Simulation summary

DFT-r2SCAN predicts that HfW2O6 [Pbcn] has a V/N of 11.4 Å³ per atom.
DFT-r2SCAN gives Ca3V2O8 [C2/m] a density of 3.46 g/cm³, a ΔE vs. competing phases of 17 meV/atom and a cohesive energy of 6.02 eV/atom. In experiments on Ca3V2O8 (R3c), the density is 3.177 g/cm³ (X-ray density).
DFT-r2SCAN predicts that the (012) surface plane of NaLaTi2O6 [Pmn2_1] has a surface energy per unit area of 1.19 J/m^2.
the study of doping limits (r2SCAN+rVV10, against HSE06's band edges) predicts that GaSiTe [P-3m1] has a CBM energy minus n-type Fermi-level pinning energy of 0.03 eV and a p-type doping limit relative to the valence band maximum of -0.81 eV.
r2SCAN+rVV10, averaged at 300 K predicts that Li2HgCl4 [Fd-3m] has an average effective mass of holes of 1.77 m0.
DFT-r2SCAN gives RbNb4O10 [C2/m] a bulk modulus B of 31 GPa.
DFT-r2SCAN gives Tl2In3Re5O20 [C2/c] a V/N of 17.8 Å³ per atom.
DFT-PBEsol predicts that TiCoSi [Pnma] has a formation energy from the elements of -0.88 eV/atom.
DFT-r2SCAN predicts that a H_{i} center in Pd4Pt3In [C2/m] has a binding energy for single-H insertion of -0.06 eV, a relaxation volume Ω_rel of an interstitial hydrogen atom of 2.8 Å3 and a change in total magnetic moment of the cell on adding one H atom of 0.00 Bohr magnetons.
DFT-r2SCAN predicts that the (111) surface plane of Y2ThSiON4 [Fmm2] has a surface energy per unit area of 1.45 J/m^2.
DFT-r2SCAN gives Ba3PtZrSe2S4 [P2_1/c] a V/N of 27.7 Å³ per atom.
DFT-r2SCAN gives Mg2SnSe3 [C2/c] a high-frequency dielectric constant ε_∞ (r2SCAN) of 9.96.